Simulation summary

1. ordered Mg0.125Cd0.875S0.125Se0.875 [P3m1], (0001) biaxial strain, ε∥ = -1.5%, ε⊥ = 0: r2SCAN min. optical phonon freq. at Γ (imag. as negative) 16.67 cm⁻¹
2. CdZn5MgSe7 [Cm]: PBEsol min. optical phonon freq. at Γ (imag. as negative) 32.99 cm⁻¹